Crystal; Space group; Case; Theory; Remark; Calculated bandgap [eV]; experiment
monoclinic HfTiGe2; P2/m, #10; -; GGA-PBEsol; -; 0.0; -
Be5Zr; P6/mmm; -; HISS; -; 0.0; -
ε-Ag3Sn; Pmmn; -1% biaxial strain in the (001) plane; HSE; -; 0.0; unstrained Ag3Sn (Pmmn): band gap = 0 eV (a metal, no gap)
PbO2; Pnma; -; r²SCAN; -; 0.0; PbO2 (β, P42/mnm): optical gap = 1.7 eV
MoAuSe4; P2/m; -; HSE03; -; 0.0; -
MgMnCo2; P4/mmm; -1.5% biaxial strain in the (001) plane; HSE03; doubtful: it relaxed to a cell whose proportions differ from the given one's by over 8%; 0.0; -
orthorhombic Ti2VAu; Ama2, #40; -; r²SCAN; -; 0.0; -
hexagonal FrScO2; P6_3/mmc, #194; -; SG4; -; 2.2; -
tetragonal Sc4BiSb3Te4; I4mm, #107; in the unit cell of Sc4BiSb3Se4; HSE; -; 0.0; -
monoclinic Ga2Al2Te3O3; Cm, #8; -; HSE; -; 0.0; -
Si2CN4; Aea2; +0.75% shear strain between [001] and [100]; GFN1-xTB (tight binding); -; 3.8; -
orthorhombic CaGe2Te3; Immm, #71; -; HSE; -; 1.1; -
Mg2GeO4; Fd-3m; +1.5% uniaxial strain along [001]; GLLB-SC; -; 6.2; Mg2GeO4 (spinel, Fd-3m): optical gap = 5.1 eV (film, spectroscopic ellipsometry)
Lu2Tl2SSe3; P3m1; -; GGA-PBEsol; -; 0.7; -
tetragonal MgZnBe2Se4; I-4, #82; -; r2SCAN+D3(BJ)-ATM; -; 3.2; -
orthorhombic TaMoCo2; Pmmm, #47; -; r²SCAN; -; 0.0; -
cubic PdGe (palladium monogermanide); P2_13, #198; 5 GPa; GGA-PBEsol; -; 0.0; -
orthorhombic tridymite (silicon(IV) oxide); C222_1, #20; uniaxial strain ∥ [001]: -1%; PBEsol0; -; 8.2; unstrained SiO2 (phase not stated): band gap = 9.0 eV (300 K)
tetragonal Al5P2As2Sb; I-4m2, #119; -; SCAN; -; 1.2; -
orthorhombic SeO3 (selenium(VI) oxide); Pnna, #52; -; TASK; -; 2.0; -
cubic mercury difluoride; -; -; Hartree-Fock; -; 12.6; -
rhombohedral In3Ga2Tl2P7; R3m, #160; -; LDA; -; 0.0; -
AlSH; P1; -; r2SCAN+D3(BJ); -; 2.3; -
K2CdSiO4; I-4; -; QSGW; -; 6.6; -
hexagonal MoRh5; P-62m, #189; in the unit cell of MoPd5; HSE; -; 0.0; -
trigonal PbSn2S3; P-3m1, #164; in the unit cell of PbSn2Se3; HSE; -; 0.4; -
orthorhombic Pb2TiSe2S2; Fmm2, #42; -; HISS; -; 2.3; -
cubic Co3Si; Pm-3m, #221; +1.5% (111) biaxial strain, out-of-plane dimension fixed; HISS; -; 0.0; unstrained Co3Si (phase not stated): band gap = 0 eV (metallic, no gap)
monoclinic RhTeS2; C2/m, #12; biaxially strained by +0.8% in the (001) plane; HSE; -; 0.0; -
tetragonal Rb2AuH5; I4mm, #107; biaxially strained by +3.6% in the (001) plane; QSGW; -; 4.4; -
hexagonal AlZr3; P-6m2, #187; in the unit cell of MgZr3; HISS+SOC; -; 0.0; unstrained AlZr3 (Pm-3m): band gap = 0 eV (a metal, no gap)
rhombohedral BaRhZn2; R-3m, #166; -; HSE03+SOC; -; 0.0; -